DFT results

amorphous Al2O3 surface bearing 7.2 OH groups per nm², reaction [C4H10N]* + MoO2Cl2 → Cl* + [C4H10N]MoO2Cl at a full inhibitor layer of butylamine (bound by BuNH2 + OH* → C4H10N* + H2O; 3.6 per nm²), slab cell with a surface area of 1.11 nm² by r2SCAN+rVV10 (remark: not checked against measurements; from a constrained structure, not a true saddle; one patch of a glass that a learned potential made; the slab has a lower form) => transition-state energy (relative to the separated reactants) 0.52 eV, activation barrier (from the adsorbed state) 1.49 eV
LuCuSi (P6_3/mmc), relaxed using the r2SCAN functional by r2SCAN+SOC + Boltzmann transport with a constant relaxation time (remark: the same calculation in r2SCAN missed its lab check on Hall coefficients for a constant mean free path; the mean Hall coefficient's sign depends on the scattering that is assumed) => ordinary weak-field Hall coefficient at 295 K (negative if electron-like) (field along a) 11.7 ×10⁻¹⁰ m³/C, ordinary weak-field Hall coefficient at 295 K (negative if electron-like) (field along c) 10.8 ×10⁻¹⁰ m³/C, ordinary weak-field Hall coefficient at 295 K (negative if electron-like) (averaged over directions) 11.4 ×10⁻¹⁰ m³/C
the reaction SiICH3* → CH3* + SiI* on Si-terminated NbSi2(10-12) by harmonic transition-state theory on optB88-vdW//rev-vdW-DF2 (remark: the same calculation in rev-vdW-DF2 missed its lab check on barriers; the surface itself rearranges) => log10 of the forward rate constant in s⁻¹ (200 °C) 0.3, log10 of the forward rate constant in s⁻¹ (300 °C) 2.4, log10 of the forward rate constant in s⁻¹ (400 °C) 3.8
gaseous NiI⁻, triplet, anion of: nickel monoiodide by ωB97X-D3(BJ) (remark: a ground state's spin is unsure) => Ni-I distance 2.527 Å